{"compound": "HfRh2Cu", "space_group": "P4/mmm", "method": "PET-OMat-S (machine-learned potential)", "formation energy [eV/atom]": -0.7}
{"compound": "monoclinic SnPbGe3Si3", "space_group": "Pm", "method": "MACE-MPA-0 (machine-learned potential)", "formation energy [eV/atom]": 0.2}
{"compound": "trigonal Ga3Al3TeSe2S3", "space_group": "P31m", "method": "MACE-MPA-0+D3(BJ) (machine-learned potential)", "formation energy [eV/atom]": -0.7}
{"compound": "Sc2Co4BCSi2", "space_group": "Amm2", "method": "HSE06 hybrid DFT", "formation energy [eV/atom]": -0.4}
{"compound": "orthorhombic CaAgZnAl2", "space_group": "Imm2", "method": "BEEF-vdW", "formation energy [eV/atom]": -0.2}
{"compound": "trigonal MgSnSe2", "space_group": "P3m1", "method": "BEEF-vdW", "formation energy [eV/atom]": -0.8}
{"compound": "triclinic Cd3Hg3S2Se4", "space_group": "P1", "method": "HSE06 hybrid DFT", "formation energy [eV/atom]": -0.5}
{"compound": "NiPbO3", "space_group": "R-3", "method": "DFT (PBEsol)", "formation energy [eV/atom]": -0.9}
{"compound": "Ga4SnGe3Se4", "space_group": "Cm", "method": "SevenNet-l3i5 (machine-learned potential)", "remark": "doubtful: it includes the strain energy of another functional's geometry", "formation energy [eV/atom]": -0.4}
{"compound": "orthorhombic MgCaZn3Te5", "space_group": "Imm2", "method": "r2SCAN+D3(BJ)", "remark": "doubtful: it includes the strain energy of another functional's geometry", "formation energy [eV/atom]": -0.8}
{"compound": "Cu4Zn2SiGeSe5S3", "space_group": "P1", "method": "DFT (PBEsol)", "formation energy [eV/atom]": -0.4}
{"compound": "tetragonal NaBaSF", "space_group": "P4/nmm", "method": "N12", "formation energy [eV/atom]": -2.3}